DFT results

Compound & Case & Functional & Remark & Initial-state O 1s core-level binding energy shift relative to the O average in the defect-free film [eV] & Initial-state oxygen 1s core-electron binding energy minus that of the same atom without the defect [eV] \\
\hline
a-InGaZnO$_4$ at a low density of 5.24 g/cm³ & O atom (bonded to 1 In and 2 Zn; to 1 In, 1 Ga and 2 Zn without the defect; 3.12 Å from the defect) at an O vacancy (charge 0; the missing O was bonded to 1 In, 2 Ga and 1 Zn; nearest metals Zn at 1.7 Å, Ga at 1.8 Å, Ga at 1.9 Å, In at 2.5 Å and Zn at 3.7 Å) & r2SCAN & not checked against measurements; a learned potential made the glass; with the core hole its sign may differ & -0.79 & -0.52 \\